| crystal | symmetry | case | theory | result |
|---|---|---|---|---|
| trigonal Al<sub>2</sub>CdPt | P-3m1 | at the lattice parameters of PtZnAl<sub>2</sub> | DFT-PBEsol | mean distance to the nearest neighbour 2.488 Å; mean distance from the Cd site to its 8 nearest neighbours 2.734 Å |
| orthorhombic Ge<sub>2</sub>SSe | Pmn2<sub>1</sub> | +2.4% [100]/[001] shear strain | rVV10 | mean distance to the nearest neighbour 2.537 Å; shortest distance from Ge to its first shell of neighbours 2.475 Å; longest distance from Ge to its first shell of neighbours 2.631 Å |
| tetragonal SnSi<sub>3</sub> | P-4m2 | +2.4% [001]/[100] shear strain | DFT-PBEsol | mean distance to the nearest neighbour 2.424 Å; shortest distance from Si to its first shell of neighbours 2.379 Å; longest distance from Si to its first shell of neighbours 2.567 Å |
| IrMnSb | F-43m | on the lattice of NiMnSb | DFT-PBEsol | mean distance to the nearest neighbour 2.520 Å; mean distance from the Ir site to its 8 nearest neighbours 2.520 Å |
| trigonal SnSi<sub>5</sub>C<sub>6</sub> | P3m1 | under uniaxial strain of +2% in the [0001] direction, other dimensions fixed | DFT-PBE | mean distance to the nearest neighbour 1.932 Å; shortest distance from Sn to its first shell of neighbours 2.073 Å; longest distance from Sn to its first shell of neighbours 2.260 Å |
| tetragonal AgTi | P4/nmm | at the lattice parameters of TiCu | DFT-PBEsol | mean distance to the nearest neighbour 2.598 Å; mean distance from the Ag site to its 9 nearest neighbours 2.653 Å |
| ScSbSeTe<sub>2</sub> | - | isolated sheet | DFT-PBEsol | mean distance to the nearest neighbour 2.836 Å; height between the outermost atoms 6.939 Å; lattice constant a 4.086 Å; mean distance from the Sc site to its 6 nearest neighbours 2.911 Å |
| tetragonal Pd<sub>2</sub>PtFe<sub>9</sub> | P4/mmm | +1% biaxial strain in (001), no Poisson relaxation | DFT-PBEsol | mean distance to the nearest neighbour 2.614 Å; shortest distance from Fe to its first shell of neighbours 2.611 Å; longest distance from Fe to its first shell of neighbours 2.631 Å |
| tetragonal ZnAg | P4/mmm | +4.5% [110]/[001] shear strain | DFT-PBEsol | mean distance to the nearest neighbour 2.641 Å; shortest distance from Ag to its first shell of neighbours 2.641 Å; longest distance from Ag to its first shell of neighbours 2.757 Å |
| orthorhombic NaHZnSiO<sub>4</sub> | P2<sub>1</sub>2<sub>1</sub>2<sub>1</sub> | +2.25% biaxial strain in (100), no Poisson relaxation | DFT-PBEsol | mean distance to the nearest neighbour 1.618 Å; shortest distance from Na to its first shell of neighbours 2.480 Å; longest distance from Na to its first shell of neighbours 2.843 Å |
| tellurium-I | - | +2% biaxial strain in (0001), no Poisson relaxation | PBE+D3(BJ) | mean distance to the nearest neighbour 2.909 Å; shortest distance from Te to its first shell of neighbours 2.909 Å; longest distance from Te to its first shell of neighbours 2.909 Å |
| trigonal SiNb<sub>2</sub>N<sub>3</sub> | P-3m1 | -3.6% biaxial strain in (0001), no Poisson relaxation | DFT-PBE | mean distance to the nearest neighbour 2.028 Å; shortest distance from N to its first shell of neighbours 1.876 Å; longest distance from N to its first shell of neighbours 2.176 Å |